hybrid DFT (HSE06) gives Co₂FeMn₃Ni₆ (space group Pmm2) a density of states N(E) averaged over approximately EF ± 0.4 eV of 0.352 states/eV per atom, a spin polarization ratio near the Fermi energy of -49.08 % and a highest spin moment of any atom of 3.740 Bohr magnetons.
WC predicts that Au₄Lu (space group C2/m) has a density of states N(E) averaged over approximately EF ± 0.4 eV of 0.250 states/eV per atom.
r²SCAN+SOC gives K2ZrTaN6 (space group P4/mmm) (P4/mmm order with 67% unlike pairs) a density of states N(E) averaged over approximately EF ± 0.4 eV of 1.003 states/eV per atom and an energy relative to the ordered Fm3̄m structure of 11.39 meV atom⁻¹.
DFT (PBEsol) predicts that ordered Hf₂NiAs₀.₇₅P₀.₂₅ (space group Cm) (+1.5% (001) biaxial strain, out-of-plane dimension fixed) has a density of states N(E) averaged over approximately EF ± 0.4 eV of 0.684 states/eV per atom, a strain energy of 9.131 meV atom⁻¹ and a mean in-plane stress (negative in compression) of 5.627 GPa.
DFT (r2SCAN) predicts that ordered ScTe₀.₅Se₀.₅ (space group R3m) (R3m atomic arrangement with 55% mixed pairs) has a density of states N(E) averaged over approximately EF ± 0.4 eV of 0.551 states/eV per atom and an E − E(R3m order, 40% unlike pairs) of 30.23 meV atom⁻¹.
DFT (PBEsol) predicts that Co₃Fe₃Hf₄Mn₂ (space group P1̄) has a density of states N(E) averaged over approximately EF ± 0.4 eV of 1.196 states/eV per atom, a spin polarization ratio near the Fermi energy of -4.82 % and a highest spin moment of any atom of 1.640 Bohr magnetons.
hybrid DFT (HSE06) predicts that NiPtAg4Cu10 (space group Pm) (+1.5% uniaxial strain along [001]) has a density of states N(E) averaged over approximately EF ± 0.4 eV of 0.263 states/eV per atom.
DFT (r2SCAN) gives IrRu₂Ti₃ (space group I4/mmm) (+1.2% (001) biaxial strain) a density of states N(E) averaged over approximately EF ± 0.4 eV of 0.879 states/eV per atom, a strain energy of 4.664 meV atom⁻¹ and a mean in-plane stress (negative in compression) of 4.509 GPa.
DFT (PBEsol) predicts that C14 Co₂Ta (+4.5% [112̄0] uniaxial strain, lateral dimensions fixed) has a density of states N(E) averaged over approximately EF ± 0.4 eV of 1.503 states/eV per atom, a strain energy of 32.00 meV atom⁻¹ and a uniaxial stress (+ tensile, − compressive) of 17.76 GPa.
HSE06+D3(BJ) predicts that NbS₈WZr₂ (space group Imm2) has a density of states N(E) averaged over approximately EF ± 0.4 eV of 0.158 states/eV per atom.
DFT (PBEsol) predicts that AlCo₂Mn (space group P4/mmm) has a density of states N(E) averaged over approximately EF ± 0.4 eV of 0.608 states/eV per atom, a spin polarization ratio near the Fermi energy of 68.94 % and a highest spin moment of any atom of 2.819 Bohr magnetons.
DFT (PBEsol) predicts that MoO₄Pt (space group P2/c) has a density of states N(E) averaged over approximately EF ± 0.4 eV of 0.383 states/eV per atom.